Simulation summary

compound  symmetry  case  theory  remark  electron affinity [eV]  experiment
(110)-oriented rutile TiO<sub>2</sub> surface  -  thickness t = 16.2 Å  PW91  -  5.61  TiO2 (rutile, P42/mnm): electron affinity 3.9 eV (approximate)
(0001)-oriented ilmenite ZnSnO<sub>3</sub> surface  -  thickness t = 4.8 Å  LDA  -  4.80  -
SnGeTe2  -  sheet  HSE06  doubtful  3.43  -
Pb1 Se1  Cmcm, #63  2D form, N = 3 layers  LDA  -  3.86  Pb1 Se1 (Fm-3m): electron affinity 4.2 eV
(100)-oriented Bi2 O2 Se1 surface  I4/mmm, #139  thickness t = 3.9 Å  HSE06  -  3.27  -
In2NAs  R3m  (11-20) surface, 5.8 Å film  PBEsol  -  4.59  -
AlBAs2  R3m  (11-20) surface, 9.1 Å film  LAK  -  4.37  -
Mg3ZnCd2Te6  Cm  (010) surface, 6.8 Å film  r2SCAN  -  3.31  -